HSE06 ΔSCF on r2SCAN geometries predicts that a metal with a share of the trapped electrons at an O vacancy holding one H (charge -1; with two electrons trapped on metals) in amorphous In-Ga-Zn oxide (In:Ga:Zn = 1:4:1) (remark: not checked against measurements; a learned potential made the glass; some sites may ionize in a larger cell; some sites include a lasting rearrangement of the glass; most sites are probably less stable than at charge +1) has a site-to-site variation (1σ) in the Ga 2p core-level shift across the 31 sites where the atom in question is Ga of 0.31 eV, a site-to-site variation (1σ) in the In 3d core-level shift across the 11 sites where the atom in question is In of 0.45 eV and a site-to-site variation (1σ) in the Zn 2p core-level shift across the 4 sites where the atom in question is Zn of 0.40 eV.